According to PBE0-D3(BJ), gaseous [Mg(SiH3)2]2 has a shortest Mg-Si distance (centre to ligand) of 2.568 Å, a longest Mg-Si distance (centre to ligand) of 2.773 Å, an intrinsic atomic orbital charge on the central Mg of 1.30 e, a Bader charge on the central Mg of 1.51 e and a distance between the two central atoms of 4.208 Å.